Computed values

IrCoSi in P4/nmm by SevenNet-l3i5 (machine-learned potential) → single-crystal elastic constant C44 49.11 GPa, Poisson's ratio (Voigt–Reuss–Hill average) 0.409, polycrystalline longitudinal sound velocity 5.426 km s⁻¹, S-wave velocity of the polycrystalline material 2.132 km s⁻¹, Debye temperature Θ$_{D}$ from the average sound velocity 311.1 K